Compound & Space group & System & Method & Remark & Result \\
\hline
NiCaO$_2$ & Pmmn & at 2 GPa & AM05 & - & maximum atom-resolved spin moment 1.423 Bohr magnetons \\
MnBa$_2$Se$_4$ & Fmmm & -3% uniaxial strain along [100] & PBEsol & not the ground state & maximum atom-resolved spin moment 2.892 Bohr magnetons; E(ε) − E(0) 4.578 meV per atom; longitudinal stress in uniaxial tension (+) or compression (−) -1.992 GPa \\